Computed values

r2SCAN+rVV10 predicts that C14S4F8 (P21/c) has a m_e* (DOS) of 5.0 m_0, an effective DOS N_c (T = 300 K) of 2.8e+20 cm⁻³, a gap to the next-higher conduction band of 0.00 eV, an effective hole mass of 14 m_0, a hole DOS effective mass of 12 m_0 and a valence band effective density of states N_v at 300 K of 1.1e+21 cm⁻³.

r2SCAN+rVV10 gives HgY2I6 (P-31m, no. 162) a m_e* (DOS) of 2.6 m_0, an effective DOS N_c (T = 300 K) of 1e+20 cm⁻³, a gap to the next-higher conduction band of 0.00 eV, an effective hole mass of 0.59 m_0, a hole DOS effective mass of 0.58 m_0 and a valence band effective density of states N_v at 300 K of 1.1e+19 cm⁻³.

r²SCAN gives NpIn2SrF8 (Pmmm, no. 47) a m_e* (DOS) of 22 m_0, an effective DOS N_c (T = 300 K) of 2.5e+21 cm⁻³, an energy separation to the next conduction band of the same spin of 0.00 eV, an opposite-spin CB edge relative to the overall CB minimum of 0.86 eV, an effective hole mass of 1.4 m_0 and a hole DOS effective mass of 0.82 m_0.

r2SCAN+rVV10 gives VLi2RbSe4 (I-42m, no. 121) a m_e* (DOS) of 1.4 m_0, an effective DOS N_c (T = 300 K) of 4.3e+19 cm⁻³, a gap to the next-higher conduction band of 0.11 eV, an effective hole mass of 1.4 m_0, a hole DOS effective mass of 2.0 m_0 and a valence band effective density of states N_v at 300 K of 7e+19 cm⁻³.

r2SCAN+U predicts that CaTiVP3O12 (Cc, no. 9) has a m_e* (DOS) of 13 m_0, an effective DOS N_c (T = 300 K) of 1.2e+21 cm⁻³, an energy separation to the next conduction band of the same spin of 0.00 eV, an opposite-spin CB edge relative to the overall CB minimum of 0.04 eV, an effective hole mass of 11 m_0 and a hole DOS effective mass of 7.5 m_0.

r²SCAN gives Sr2MgS3 (P-3m1) a m_e* (DOS) of 1.1 m_0, an effective DOS N_c (T = 300 K) of 2.8e+19 cm⁻³, a gap to the next-higher conduction band of 1.57 eV, an effective hole mass of 0.77 m_0, a hole DOS effective mass of 0.77 m_0 and a valence band effective density of states N_v at 300 K of 1.7e+19 cm⁻³.

r²SCAN predicts that AlGaBi2O6 (P2_1/c, no. 14) has a m_e* (DOS) of 0.65 m_0, an effective DOS N_c (T = 300 K) of 1.3e+19 cm⁻³, a gap to the next-higher conduction band of 1.39 eV, an effective hole mass of 1.5 m_0, a hole DOS effective mass of 3.7 m_0 and a valence band effective density of states N_v at 300 K of 1.8e+20 cm⁻³.

r2SCAN+rVV10 gives GaBi3Te6 (Cmc2_1, no. 36) a m_e* (DOS) of 0.69 m_0, an effective DOS N_c (T = 300 K) of 1.4e+19 cm⁻³, a gap to the next-higher conduction band of 0.00 eV, an effective hole mass of 0.48 m_0, a hole DOS effective mass of 1.3 m_0 and a valence band effective density of states N_v at 300 K of 3.6e+19 cm⁻³.

r²SCAN predicts that tolovkite (IrSbS) (P213) has a m_e* (DOS) of 6.9 m_0, an effective DOS N_c (T = 300 K) of 4.6e+20 cm⁻³, a gap to the next-higher conduction band of 0.00 eV, an effective hole mass of 0.55 m_0, a hole DOS effective mass of 2.9 m_0 and a valence band effective density of states N_v at 300 K of 1.2e+20 cm⁻³.

r2SCAN+rVV10 predicts that AsTeBr (P3m1, no. 156) has a m_e* (DOS) of 0.28 m_0, an effective DOS N_c (T = 300 K) of 3.8e+18 cm⁻³, a gap to the next-higher conduction band of 0.54 eV, an effective hole mass of 0.71 m_0, a hole DOS effective mass of 1.9 m_0 and a valence band effective density of states N_v at 300 K of 6.8e+19 cm⁻³.

r2SCAN+rVV10 gives C12H16O6 (P-1, no. 2) a m_e* (DOS) of 9.0 m_0, an effective DOS N_c (T = 300 K) of 6.8e+20 cm⁻³, a gap to the next-higher conduction band of 0.01 eV, an effective hole mass of 6.1 m_0, a hole DOS effective mass of 8.3 m_0 and a valence band effective density of states N_v at 300 K of 6e+20 cm⁻³.

r2SCAN+rVV10 gives C4H12Cl3N4O2Rh (P-1, no. 2) a m_e* (DOS) of 8.7 m_0, an effective DOS N_c (T = 300 K) of 6.5e+20 cm⁻³, a gap to the next-higher conduction band of 0.06 eV, an effective hole mass of 7.2 m_0, a hole DOS effective mass of 6.7 m_0 and a valence band effective density of states N_v at 300 K of 4.4e+20 cm⁻³.

r2SCAN+rVV10 gives AlHgCl4 (P-1, no. 2) a m_e* (DOS) of 2.0 m_0, an effective DOS N_c (T = 300 K) of 7.2e+19 cm⁻³, a gap to the next-higher conduction band of 2.26 eV, an effective hole mass of 4.8 m_0, a hole DOS effective mass of 9.4 m_0 and a valence band effective density of states N_v at 300 K of 7.2e+20 cm⁻³.

r2SCAN+rVV10 predicts that C10H16CdN6NiO2 (C2/c) has a m_e* (DOS) of 11 m_0, an effective DOS N_c (T = 300 K) of 9e+20 cm⁻³, a gap to the next-higher conduction band of 0.00 eV, a hole DOS effective mass of 20 m_0, a valence band effective density of states N_v at 300 K of 2.3e+21 cm⁻³ and an energy offset between the first and second valence bands of 0.00 eV.

r²SCAN gives BaBi6O4(PO4)4 (P-1) a m_e* (DOS) of 2.1 m_0, an effective DOS N_c (T = 300 K) of 7.5e+19 cm⁻³, a gap to the next-higher conduction band of 0.45 eV, an effective hole mass of 4.7 m_0, a hole DOS effective mass of 6.2 m_0 and a valence band effective density of states N_v at 300 K of 3.9e+20 cm⁻³.

r2SCAN+rVV10 gives SmRbS4 (P4/nbm, no. 125) a m_e* (DOS) of 2.3 m_0, an effective DOS N_c (T = 300 K) of 8.8e+19 cm⁻³, a gap to the next-higher conduction band of 0.39 eV, an effective hole mass of 0.50 m_0, a hole DOS effective mass of 1.2 m_0 and a valence band effective density of states N_v at 300 K of 3.2e+19 cm⁻³.